r²SCAN+rVV10 gives Ba2RhCu (space group #160) an exfoliation energy per unit area of 37.2 meV/Å², an exfoliation energy per atom of 154 meV/atom, a monolayer DOS at EF of 0.63 per eV per atom, a Φ_monolayer of 2.83 eV and a M_tot (monolayer) of 0.66 μB per formula unit.
r²SCAN+rVV10 gives Ca2IrZn (space group #160) an exfoliation energy per unit area of 39.6 meV/Å², an exfoliation energy per atom of 155 meV/atom, a monolayer DOS at EF of 0.41 per eV per atom, a Φ_monolayer of 2.85 eV and a M_tot (monolayer) of 0.36 μB per formula unit.
r²SCAN+rVV10 gives IrSbS4 (space group #12) an exfoliation energy per unit area of 18.6 meV/Å², an exfoliation energy per atom of 69 meV/atom and an interlayer binding energy for an energetically more favourable stacking of 19.0 meV/Å².
r²SCAN+rVV10 gives CoTaS4 (space group #31) an exfoliation energy per unit area of 21.3 meV/Å², an exfoliation energy per atom of 67 meV/atom and a single-layer ionization energy (IE) of 5.97 eV.
r²SCAN+rVV10 gives CrTiV2O10 (space group #115) an exfoliation energy per unit area of 22.5 meV/Å², an exfoliation energy per atom of 69 meV/atom, a single-layer ionization energy (IE) of 8.24 eV, a 1L electron affinity of 6.51 eV and a monolayer thickness excluding van der Waals radii of 2.11 Å.
r²SCAN+rVV10 predicts that TaPtS5 (space group #63) has an exfoliation energy per unit area of 19.3 meV/Å², an exfoliation energy per atom of 63 meV/atom, a monolayer DOS at EF of 0.16 per eV per atom, a Φ_monolayer of 6.24 eV and a monolayer thickness excluding van der Waals radii of 3.62 Å.
r²SCAN+rVV10 gives Ni3GeTe2 (space group #194) an exfoliation energy per unit area of 30.0 meV/Å², an exfoliation energy per atom of 66 meV/atom, a monolayer DOS at EF of 0.52 per eV per atom, a Φ_monolayer of 4.44 eV and a monolayer thickness excluding van der Waals radii of 5.15 Å.
r²SCAN+rVV10 gives As (space group R-3m) an exfoliation energy per unit area of 15.4 meV/Å², an exfoliation energy per atom of 94 meV/atom, an interlayer binding energy without relaxation of the isolated layer of 28.0 meV/Å² and a single-layer ionization energy (IE) of 5.65 eV.